Calculated properties

[r2SCAN meta-GGA] Sr4RhCu3 (Pmm2): resistivity times mean free path along worst axis = 38.6 ×10⁻¹⁶ Ω m²
[r2SCAN meta-GGA] Ca2Mg3Cu (P6_3/mmc): resistivity times mean free path along worst axis = 14.8 ×10⁻¹⁶ Ω m²
[r2SCAN meta-GGA] Ti2Rh5Ir (Pbam): resistivity times mean free path along worst axis = 9.71 ×10⁻¹⁶ Ω m²
[r2SCAN meta-GGA] Ba5Rh2Au2 (Cmce): resistivity times mean free path along worst axis = 52.0 ×10⁻¹⁶ Ω m²
[r2SCAN meta-GGA] Ti2Ta2C3 (C2/m): resistivity times mean free path along worst axis = 29.6 ×10⁻¹⁶ Ω m²
[r2SCAN meta-GGA] Ti3Ni4Al2 (P-3m1): resistivity times mean free path along worst axis = 18.8 ×10⁻¹⁶ Ω m²
[r2SCAN meta-GGA] CrMnIr6 (P4/mmm): resistivity times mean free path along worst axis = 9.79 ×10⁻¹⁶ Ω m², spin polarisation of current = 18 %
[r2SCAN meta-GGA] MgNb3Fe8 (R3m): resistivity times mean free path along worst axis = 20.6 ×10⁻¹⁶ Ω m², spin polarisation of current = 1 %